| Crystal | Symmetry | System | Theory | E_ord (MLIP-CE) [meV/atom] |
|---|---|---|---|---|
| manganese scandium tantalum oxide (Mn2ScTaO6) | R3 | pair: Mn Sc | PET-OMATPES, in a cluster expansion on structures that the potential relaxed and DFT didn't | 10 |
| lithium magnesium tantalum oxide (Li10Mg9Ta4O24) | P1 | pair: Li Mg | PET-MAD, in a cluster expansion on structures that the potential relaxed and DFT didn't | 20 |
| copper gold thallium telluride (Cu18Au6TlTe) | Amm2 | pair: Au Cu | PET-MAD, in a cluster expansion on structures that the potential relaxed and DFT didn't | 38 |